{"compound": "Ru2Ca2O7", "space_group": "Imma", "system": "neutral Ca_i center, supercell size: 44 atoms, reference: pure elements", "method": "r2SCAN meta-GGA", "remark": "doubtful", "defect formation enthalpy ΔH_f [eV]": -3.3}
{"compound": "Pd2AgCu5", "space_group": "I4/mmm", "system": "neutral Ag vacancy, 32-atom cell, from the pure elements", "method": "OFR2", "remark": "doubtful: it includes the strain energy of another functional's geometry", "defect formation enthalpy ΔH_f [eV]": 1.2}
{"compound": "In4CuAu", "space_group": "P4/mmm", "system": "neutral V_Cu center, supercell size: 24 atoms, reference: pure elements", "method": "PET-OMAD-S (machine-learned potential)", "defect formation enthalpy ΔH_f [eV]": 0.5}
{"compound": "YZn2Al2", "space_group": "I4/mmm", "system": "neutral Ne interstitial, 25-atom cell, from the pure elements", "method": "r²SCAN+D3(BJ)", "defect formation enthalpy ΔH_f [eV]": 4.3}
{"compound": "Si3C", "space_group": "P-3m1", "system": "neutral V_C center, 32-atom cell, Si-rich growth conditions", "method": "r2SCAN meta-GGA", "defect formation enthalpy ΔH_f [eV]": 0.7}
{"compound": "ZnNiPdSr", "space_group": "R3m", "system": "neutral Zn_Pd center, supercell size: 32 atoms, reference: pure elements", "method": "DFT (PBEsol)", "defect formation enthalpy ΔH_f [eV]": 0.5}
{"compound": "SnMnS4", "system": "neutral V_Mn center in a sheet, supercell size: 36 atoms, reference: pure elements", "method": "DFT-LDA", "defect formation enthalpy ΔH_f [eV]": 5.4}
{"compound": "Sc8CN3S3", "space_group": "R-3m", "system": "neutral N_i center, supercell size: 30 atoms, reference: pure elements", "method": "MACE-MPA-0 (machine-learned potential)", "defect formation enthalpy ΔH_f [eV]": -3.0}
{"compound": "BaLaNiBiO6", "space_group": "Cm", "system": "neutral Bi-on-La antisite, 40-atom cell, from the pure elements", "method": "SCAN+rVV10", "remark": "doubtful: it includes the strain energy of another functional's geometry", "defect formation enthalpy ΔH_f [eV]": 6.9}
{"compound": "Ni2PtW", "space_group": "I-4m2", "system": "neutral Ni_Pt center, supercell size: 36 atoms, reference: pure elements", "method": "HSE06 hybrid DFT", "remark": "doubtful: it includes the strain energy of another functional's geometry", "defect formation enthalpy ΔH_f [eV]": 1.0}
{"compound": "MoNbTi6C4", "space_group": "R3m", "system": "neutral V_C center (next to 1 Mo, 1 Nb and 4 Ti), supercell size: 24 atoms, reference: pure elements", "method": "PET-MAD-S 1.6 (machine-learned potential)", "defect formation enthalpy ΔH_f [eV]": 3.0}
{"compound": "Zn3Ca2Sr2", "space_group": "R-3m", "system": "neutral Ca_i center, supercell size: 28 atoms, reference: pure elements", "method": "r2SCAN meta-GGA", "defect formation enthalpy ΔH_f [eV]": 0.7}